DFT results

1. Nb7Ga3 (C2/m): r2SCAN average Bader volume per Nb atom 16.8 Å^3, average Bader volume per Ga atom 17.7 Å^3
2. Ga₂InTlI₄ (P2/m): r2SCAN+rVV10 average Bader volume per Tl atom 33.0 Å^3, average Bader volume per In atom 31.9 Å^3, average Bader volume per Ga atom 24.7 Å^3, average Bader volume per I atom 46.9 Å^3
3. phenakite-type BeLi₂F₄: r2SCAN average Bader volume per Li atom 3.0 Å^3, average Bader volume per Be atom 1.3 Å^3, average Bader volume per F atom 16.2 Å^3
4. Zn₂Ca₆N (Fm3̄m): r2SCAN average Bader volume per Ca atom 17.9 Å^3, average Bader volume per Zn atom 54.7 Å^3, average Bader volume per N atom 19.6 Å^3
5. RbFeSe₂O₈ (P321): r2SCAN+U average Bader volume per Rb atom 26.7 Å^3, average Bader volume per Fe atom 8.1 Å^3, average Bader volume per Se atom 8.5 Å^3, average Bader volume per O atom 16.8 Å^3
6. K₂SnAs₂O₈ (P3̄): r2SCAN average Bader volume per K atom 20.3 Å^3, average Bader volume per Sn atom 9.7 Å^3, average Bader volume per As atom 7.7 Å^3, average Bader volume per O atom 16.5 Å^3
7. Sb2Se (C2/m): r2SCAN+rVV10 average Bader volume per Sb atom 26.9 Å^3, average Bader volume per Se atom 28.4 Å^3
8. Sr3Co2O6 (C2/m): r2SCAN+U average Bader volume per Sr atom 16.1 Å^3, average Bader volume per Co atom 9.0 Å^3, average Bader volume per O atom 13.9 Å^3
9. C₅N₅S₃Cl (P2₁/c): r2SCAN+rVV10 average Bader volume per C atom 7.8 Å^3, average Bader volume per N atom 16.2 Å^3, average Bader volume per S atom 24.5 Å^3, average Bader volume per Cl atom 27.1 Å^3
10. Au₃Bi₄O₁₂ (Im3̄): r2SCAN average Bader volume per Bi atom 16.2 Å^3, average Bader volume per Au atom 16.5 Å^3, average Bader volume per O atom 13.7 Å^3
11. PdNi₃Zr₂HfAs₄ (Pm): r2SCAN average Bader volume per Hf atom 13.7 Å^3, average Bader volume per Zr atom 13.7 Å^3, average Bader volume per Ni atom 13.3 Å^3, average Bader volume per Pd atom 17.3 Å^3, average Bader volume per As atom 20.8 Å^3
12. Sc6Ni2Si (Immm): r2SCAN average Bader volume per Sc atom 14.8 Å^3, average Bader volume per Ni atom 25.0 Å^3, average Bader volume per Si atom 34.9 Å^3
13. AgSnGeO5 (C2/c): r2SCAN average Bader volume per Ag atom 16.2 Å^3, average Bader volume per Sn atom 9.6 Å^3, average Bader volume per Ge atom 7.7 Å^3, average Bader volume per O atom 13.4 Å^3
14. InAuPt₂Ba₈ (P2/m): r2SCAN average Bader volume per Ba atom 43.7 Å^3, average Bader volume per Pt atom 50.9 Å^3, average Bader volume per Au atom 54.0 Å^3, average Bader volume per In atom 78.7 Å^3
15. CrMo₂W (P4mm): r2SCAN average Bader volume per W atom 16.8 Å^3, average Bader volume per Mo atom 15.3 Å^3, average Bader volume per Cr atom 11.4 Å^3
16. Pa₂MnBiO₈ (I4̄): r2SCAN average Bader volume per Bi atom 16.6 Å^3, average Bader volume per Mn atom 9.3 Å^3, average Bader volume per Pa atom 15.0 Å^3, average Bader volume per O atom 12.9 Å^3